DFT results

surface-hydroxylated m-HfO<sub>2</sub>(-111) (2.3 OH_t and 2.3 OH_br per nm²), C atom (in C2H6ClSi; bonded to 3 H and Si; one of 2 alike) of reacted SiMe2Cl2 (split into C2H6ClSi (on Hf and O) and Cl (on Hf)), coverage 0.76 per nm² | r2SCAN ΔSCF on r2SCAN+rVV10 geometries (remark: not checked against measurements; other products may be lower) | core-level C 1s binding-energy shift (relative to C bonded to 3 H and Si in gaseous SiMe2Cl2) -1.35 eV | initial-state part of the C 1s shift (relative to C bonded to 3 H and Si in gaseous SiMe2Cl2) -0.36 eV | final-state (screening) part of the C 1s shift (relative to C bonded to 3 H and Si in gaseous SiMe2Cl2) -0.99 eV